- Am1 Cd3 P3 in P6₃/mmc, No. 194: DFT (r2SCAN) DOS at E_F with SOC 0.34 per eV per atom